{"formula": "HfTiAl4", "sg": "No. 216", "xc": "AM05", "electronic density of states near the Fermi level (within about 0.4 eV) [states/eV per atom]": 0.441}
{"formula": "Bi2Te2S", "sg": "No. 2", "case": "neutral tellurium antisite on the bismuth site (6-fold site), 30-site supercell", "xc": "r²SCAN0", "remark": "doubtful", "cell spin magnetic moment [μB]": 0.000, "highest spin magnetic moment among all atomic sites [μB]": 0.000}
{"formula": "Ti2CoNi2Si4(11-20) surface", "sg": "No. 156", "case": "3.8 Å thick film", "xc": "PBEsol+DMFT", "maximum PM-phase persistent d-shell moment [μB]": 0.311, "max. d-shell μ_inst [μB]": 1.632, "effective mass enhancement": 1.210}
{"formula": "LiGaSi2O6 clinopyroxene", "sg": "No. 15", "case": "germanium substitutional on silicon, site fraction 1/8", "xc": "DFT-r2SCAN", "remark": "doubtful: the cell isn't fully relaxed", "substitution energy [eV]": 3.85}
{"formula": "Cs2Rb2HgBi2", "sg": "No. 166", "xc": "r²SCAN+SOC", "orientationally averaged effective hole mass (harmonic average) [m₀]": 1.273}
{"formula": "ZnSn2", "sg": "Fm-3m", "case": "neutral H interstitial, 24-atom cell, Sn-rich", "xc": "vdW-DF3-opt1", "remark": "doubtful: it includes the strain energy of another functional's geometry", "energy of formation [eV]": 0.96}
{"formula": "Nb6CP2", "sg": "C2/m", "case": "(110) surface, 9.5 Å film", "xc": "DFT-HSE06", "remark": "doubtful: it includes the strain energy of another functional's geometry", "surface energy [J/m^2]": 2.88}
{"formula": "B5N4P", "sg": "No. 82", "xc": "DFT-r2SCAN", "remark": "doubtful", "electron effective mass [m₀]": 0.36}
{"formula": "ScGaAl2O6(10-10) surface", "sg": "No. 164", "case": "5.4 Å thick film", "xc": "DFT-HSE06", "calculated electronic band gap [eV]": 3.87}
{"formula": "Sr2AgCuAs2", "sg": "No. 187", "case": "neutral arsenic-site vacancy (next to 3 Cu), 24-atom host supercell, chemical potentials taken from the elemental phases", "xc": "DFT-r2SCAN", "energy of formation [eV]": 4.02}
{"formula": "TaW4Mo", "sg": "No. 164", "xc": "EAM (force field)", "bulk modulus [GPa]": 277}
{"formula": "AuCuIn4", "sg": "P4/mmm", "case": "neutral Cu vacancy, 24-atom cell, from the pure elements", "xc": "DFT-PBEsol", "remark": "doubtful", "energy of formation [eV]": 0.57}
{"formula": "MgSb2F8", "case": "neutral fluorine-site vacancy (site 1 of 3) in a sheet, 33-site supercell", "xc": "DFT-r2SCAN", "geometric thickness (center to center of the outermost atoms) [Å]": 3.052, "average outward breathing displacement of the defect's nearest neighbours [Å]": -0.007, "maximum displacement of a host atom from its unrelaxed position [Å]": 0.266}
{"formula": "Ni7Cu5", "sg": "No. 25", "xc": "MACE-MPA-0 (machine-learned potential)", "G_Hill [GPa]": 72.21, "VRH Young's modulus [GPa]": 189.5, "Poisson's ratio (Voigt–Reuss–Hill average)": 0.312, "speed of sound (longitudinal, polycrystalline) [km/s]": 5.449, "transverse sound velocity vt of the polycrystalline aggregate [km/s]": 2.849, "Debye temperature derived from elastic moduli [K]": 422.4}
{"formula": "BaIr2BP", "sg": "No. 107", "case": "carbon substitutional on boron, site fraction 1/5", "xc": "DFT-r2SCAN", "unit-cell edge length a [Å]": 3.924, "c lattice constant [Å]": 12.12, "⟨dNN⟩ (dopant site, 4-fold coordination) [Å]": 2.114, "volume change per atom [%]": -0.344}
{"formula": "Ra2LaOsO6", "sg": "No. 225", "xc": "HSEsol", "remark": "not the ground state", "calculated electronic band gap [eV]": 1.72}
{"formula": "FeIr2", "sg": "No. 11", "case": "neutral iridium-site vacancy (next to 6 Fe and 6 Ir), in the iridium-rich limit, using a cell of 24 atoms", "xc": "vdW-DF-cx", "remark": "doubtful: it includes the strain energy of another functional's geometry", "energy of formation [eV]": 2.64}
{"formula": "Hf3PTe3", "sg": "No. 11", "xc": "DFT-PBEsol", "Debye temperature derived from elastic moduli [K]": 250.7}
{"formula": "Cs3LaI6", "sg": "P42/m", "case": "Br substituting for I (5-fold site), 1 in 24", "xc": "DFT-PBEsol", "substitution energy [eV]": -0.46}
{"formula": "MgCu3Zn2", "case": "(10-10)-oriented film, ≈11-Å-thick layer", "xc": "vdW-DF2", "calculated electronic band gap [eV]": 0.00}
{"formula": "Mg9In2Al", "sg": "No. 123", "case": "cadmium substitutional on magnesium (site 1 of 4), site fraction 1/36", "xc": "optB88-vdW", "electronic density of states near the Fermi level (within about 0.4 eV) [states/eV per atom]": 0.389}
{"formula": "SrMg2Ag9", "sg": "No. 12", "case": "indium substitutional on silver (site 1 of 3), site fraction 1/27", "xc": "DFT-r2SCAN", "remark": "doubtful", "substitution energy [eV]": -0.17}
{"formula": "BaIrNiSi2(100) surface", "sg": "No. 119", "case": "8.0 Å thick film", "xc": "DFT (LDA)", "electronic density of states near the Fermi level (within about 0.2 eV) [states/eV per atom]": 0.525}
{"formula": "K2LiAgTiS4", "sg": "No. 1", "xc": "DFT-PBEsol", "E_onset (α = 10 μm⁻¹) [eV]": 2.285, "reflectivity at 589 nm [%]": 21.44, "real refractive index (589 nm)": 2.657, "extinction coefficient k at 589 nm": 0.395, "real refractive index (193 nm)": 1.794, "extinction coefficient k at 193 nm": 1.260}
{"formula": "PtSi2", "sg": "Pnnm", "case": "(110) surface, 12.3 Å film", "xc": "DFT-r2SCAN", "electronic density of states near the Fermi level (within about 0.2 eV) [states/eV per atom]": 0.279}
{"formula": "Ni5InTe", "sg": "No. 123", "case": "selenium substitutional on tellurium, site fraction 1/4", "xc": "OFR2", "electronic density of states near the Fermi level (within about 0.4 eV) [states/eV per atom]": 0.629}
{"formula": "HgRhF6", "sg": "No. 148", "case": "neutral interstitial rhodium, 32-site supercell", "xc": "DFT (LDA)", "cell spin magnetic moment [μB]": 1, "highest spin magnetic moment among all atomic sites [μB]": 0.229}
{"formula": "In6GaAsP2Sb4", "sg": "No. 8", "xc": "PET-MAD-S 1.6+D3(BJ) (machine-learned potential)", "speed of sound (longitudinal, polycrystalline) [km/s]": 3.911, "transverse sound velocity vt of the polycrystalline aggregate [km/s]": 2.120, "Debye temperature derived from elastic moduli [K]": 227.6}
{"formula": "ZrTi3Pd12", "sg": "P-3m1", "xc": "DFT-r2SCAN", "average volume per atom [Å³/atom]": 15.1}
{"formula": "TlHfS2F", "sg": "No. 11", "xc": "DFT (LDA)", "remark": "doubtful: it includes the strain energy of another functional's geometry", "heat of formation [eV/atom]": -1.94}
{"formula": "Mg3Ag2Al7", "sg": "No. 166", "xc": "PBEsol+D3(BJ)", "electronic density of states near the Fermi level (within about 0.4 eV) [states/eV per atom]": 0.344}
{"formula": "CuBiSF2(110) surface", "sg": "No. 63", "case": "3.7 Å thick film", "xc": "r²SCAN+SOC", "EA [eV]": 3.53}